Simulation summary

Boltzmann equation in PET-MAD, on a structure that the potential relaxed and DFT didn't gives Pb3Ta4O13 in #160 (temperature: 300) an average κL at 300 K (MLIP, BTE) of 2.13 W/(m K), a lattice thermal conductivity along the most conductive direction at 300 K from the Boltzmann transport equation with a machine-learned potential of 2.25 W/(m K), a lowest principal lattice thermal conductivity (LTC) at 300 K from a phonon BTE calculation with a machine learning potential (MLP) of 2.07 W/(m K), a κL anisotropy (max/min) at 300 K from the phonon BTE with an ML potential of 1.08, a mean lattice contribution to the thermal conductivity at 300 K with all elements monoisotopic (Boltzmann equation, machine-learnt potential) of 2.13 W/(m K) and a mean ratio of phonon linewidth to phonon frequency at 300 K from the Boltzmann equation with MLIP force constants of 3.86 %.
HSE06 predicts that ScO2 (scandium dioxide) in #12 has a calculated direct band gap of 5.46 eV.